First-principles data

ZrNAt (Pmmn, no. 59) / rev-vdW-DF2 / volume 25.4 Å³ per atom